{"compound": "trigonal NiP2Si(11-20) surface", "space_group": "P3m1", "system": "6.9 Å thick layer", "method": "PET-OMat-S (machine-learned potential)", "surface energy σ [J/m²]": 0.88}
{"compound": "tetragonal AuKTe2(100) surface", "space_group": "P4/mbm", "system": "8.0 Å thick layer", "method": "DFT-r2SCAN", "surface energy σ [J/m²]": 0.15}
{"compound": "orthorhombic Cs2Te3(100) surface", "space_group": "Immm", "system": "6.6 Å thick layer", "method": "DFT-r2SCAN", "surface energy σ [J/m²]": 0.40}
{"compound": "cubic GaMgPd2(110) surface", "space_group": "Fm-3m", "system": "8.7 Å thick layer", "method": "DFT (LDA)", "remark": "doubtful: it includes the strain energy of another functional's geometry", "surface energy σ [J/m²]": 1.30}
{"compound": "orthorhombic Se3TaTl(001) surface", "space_group": "Pnma", "system": "7.4 Å thick layer", "method": "PET-OMAD-S (machine-learned potential)", "surface energy σ [J/m²]": 0.11}
{"compound": "rhombohedral CuIrSrZn(11-20) surface", "space_group": "R3m", "system": "6.4 Å thick layer", "method": "DFT-HSE06", "remark": "doubtful: it includes the strain energy of another functional's geometry", "surface energy σ [J/m²]": 1.04}
{"compound": "Zr2Ga", "space_group": "P63/mmc", "system": "(11-20) surface, 9.6 Å film", "method": "DFT-r2SCAN", "surface energy σ [J/m²]": 1.70}
{"compound": "monoclinic Ba5Mg(100) surface", "space_group": "C2/m", "system": "13.6 Å thick layer", "method": "DFT-PBEsol", "surface energy σ [J/m²]": 0.36}
{"compound": "VWAl", "space_group": "P3m1", "system": "(11-20) surface, 6.5 Å film", "method": "MS0", "remark": "doubtful: it includes the strain energy of another functional's geometry", "surface energy σ [J/m²]": 2.73}
{"compound": "tetragonal Rh2TaZn(100) surface", "space_group": "I4/mmm", "system": "4.1 Å thick layer", "method": "WC", "remark": "doubtful: it includes the strain energy of another functional's geometry", "surface energy σ [J/m²]": 2.61}
{"compound": "tetragonal niobium oxide arsenate(100) surface", "space_group": "P4/n", "system": "6.6 Å thick layer", "method": "DFT-r2SCAN", "surface energy σ [J/m²]": 1.01}
{"compound": "tetragonal Mn4P2Sc(100) surface", "space_group": "P42/mnm", "system": "13.5 Å thick layer", "method": "r2SCAN-L", "remark": "doubtful: it includes the strain energy of another functional's geometry", "surface energy σ [J/m²]": 2.42}
{"compound": "cubic CaCoH6Na(110) surface", "space_group": "F-43m", "system": "9.8 Å thick layer", "method": "DFT-r2SCAN", "surface energy σ [J/m²]": 0.65}
{"compound": "orthorhombic Pb2S3Sn(001) surface", "space_group": "Immm", "system": "6.2 Å thick layer", "method": "PET-MAD-S 1.6 (machine-learned potential)", "surface energy σ [J/m²]": 0.61}
{"compound": "tetragonal AuIn4Rh(101) surface", "space_group": "P4/mmm", "system": "7.4 Å thick layer", "method": "HSEsol", "remark": "doubtful: it includes the strain energy of another functional's geometry", "surface energy σ [J/m²]": 0.91}
{"compound": "tetragonal BeGeTe4Tl2(001) surface", "space_group": "I-42m", "system": "9.8 Å thick layer", "method": "DFT-r2SCAN", "surface energy σ [J/m²]": 0.52}
{"compound": "rhombohedral PbSe2Sn(11-20) surface", "space_group": "R-3m", "system": "4.3 Å thick layer", "method": "PET-OMat-S (machine-learned potential)", "surface energy σ [J/m²]": 0.15}
{"compound": "trigonal F6MgZn2(10-10) surface", "space_group": "P-31m", "system": "8.8 Å thick layer", "method": "DFT-PBEsol", "surface energy σ [J/m²]": 0.72}
{"compound": "hexagonal Sc3Si2Zn4(10-10) surface", "space_group": "P-62m", "system": "22.2 Å thick layer", "method": "DFT (LDA)", "remark": "doubtful: it includes the strain energy of another functional's geometry", "surface energy σ [J/m²]": 2.01}
{"compound": "LaRhPdGa2", "space_group": "P4/nmm", "system": "(100) surface, 6.5 Å film", "method": "r2SCAN+SOC", "surface energy σ [J/m²]": 1.30}
{"compound": "tetragonal InLaMg2Si(100) surface", "space_group": "I4mm", "system": "4.4 Å thick layer", "method": "DFT-r2SCAN", "surface energy σ [J/m²]": 0.98}
{"compound": "HgZn4S3Se2", "space_group": "Imm2", "system": "(010) surface, 7.9 Å film", "method": "DFT-r2SCAN", "surface energy σ [J/m²]": 0.41}
{"compound": "orthorhombic Cu2HgSe2SiTe2(110) surface", "space_group": "Fmm2", "system": "14.8 Å thick layer", "method": "r2SCAN+D3(BJ)", "remark": "doubtful: it includes the strain energy of another functional's geometry", "surface energy σ [J/m²]": 0.61}
{"compound": "orthorhombic Hf6In5Sb(010) surface", "space_group": "Cmmm", "system": "6.6 Å thick layer", "method": "DFT-PBEsol", "surface energy σ [J/m²]": 1.43}
{"compound": "rhombohedral HgO2Zn(11-20) surface", "space_group": "R-3m", "system": "8.0 Å thick layer", "method": "SevenNet-0+D3(BJ) (machine-learned potential)", "surface energy σ [J/m²]": 0.63}
{"compound": "tetragonal Cu4Pd5W(110) surface", "space_group": "P4/mmm", "system": "3.9 Å thick layer", "method": "HISS", "remark": "doubtful: it includes the strain energy of another functional's geometry", "surface energy σ [J/m²]": 1.67}
{"compound": "tetragonal Co3Pt5(110) surface", "space_group": "P4/mmm", "system": "3.8 Å thick layer", "method": "MACE-MPA-0 (machine-learned potential)", "surface energy σ [J/m²]": 2.07}
{"compound": "AgAl", "space_group": "P4/mmm", "system": "(100) surface, 12.8 Å film", "method": "EAM (force field)", "surface energy σ [J/m²]": 1.09}
{"compound": "Rb2PdP2", "space_group": "Cmcm", "system": "(100) surface, 6.5 Å film", "method": "DFT-r2SCAN", "surface energy σ [J/m²]": 0.24}
{"compound": "IrRh3", "space_group": "Pm-3m", "system": "(111) surface, 8.8 Å film", "method": "PET-MAD-S 1.6 (machine-learned potential)", "surface energy σ [J/m²]": 2.34}
{"compound": "orthorhombic LaNNi2Sb(100) surface", "space_group": "Cmcm", "system": "3.8 Å thick layer", "method": "DFT-HSE06", "remark": "doubtful: it includes the strain energy of another functional's geometry", "surface energy σ [J/m²]": 1.02}
{"compound": "tetragonal Co3Ga2V(110) surface", "space_group": "P4/mmm", "system": "7.6 Å thick layer", "method": "TM", "remark": "doubtful: it includes the strain energy of another functional's geometry", "surface energy σ [J/m²]": 2.53}